First-principles data

1. Ir1 Rh5 Ta6 (Immm, No. 71), Ir-193 Mossbauer data: r2SCAN meta-GGA QS(Ir) -0.29 mm/s
2. Ag2 Ir1 Zn5 (I4/mmm, No. 139), Ir-193 Mossbauer data: r2SCAN meta-GGA QS(Ir) -0.79 mm/s, EFG Vzz (Ir) -5.13 ×10²¹ V/m², asymmetry parameter of the electric field gradient at Ir 0.00
3. Ba5Au2N2 (C2/m), 197Au Mössbauer spectrum: r2SCAN+rVV10 QS(Au) -1.25 mm/s, EFG Vzz (Au) -11.7 ×10²¹ V/m², asymmetry parameter of the electric field gradient at Au 0.20
4. Au1 Cu1 Te1 (C2/m, No. 12), Au-197 Mossbauer data: r2SCAN+rVV10 QS(Au) 1.68 mm/s, EFG Vzz (Au) 14.7 ×10²¹ V/m², asymmetry parameter of the electric field gradient at Au 0.70
5. Ag6 Au1 Mg1 (P4/mmm, No. 123), Au-197 Mossbauer data: r2SCAN meta-GGA QS(Au) 0.47 mm/s, EFG Vzz (Au) 4.45 ×10²¹ V/m², asymmetry parameter of the electric field gradient at Au 0.00
6. Au1 Cu2 Ni2 Zn2 (C2/m, No. 12), Au-197 Mossbauer data: r2SCAN meta-GGA QS(Au) -1.02 mm/s, EFG Vzz (Au) -9.59 ×10²¹ V/m², asymmetry parameter of the electric field gradient at Au 0.02
7. Al3 Ir1 Sr2 (P6_3/mmc, No. 194), Ir-193 Mossbauer data: r2SCAN meta-GGA QS(Ir) -1.99 mm/s, EFG Vzz (Ir) -12.9 ×10²¹ V/m², asymmetry parameter of the electric field gradient at Ir 0.00
8. Au2 Pd3 Zr1 (Cmmm, No. 65), Au-197 Mossbauer data: r2SCAN meta-GGA QS(Au) -1.12 mm/s, EFG Vzz (Au) -10.6 ×10²¹ V/m², asymmetry parameter of the electric field gradient at Au 0.01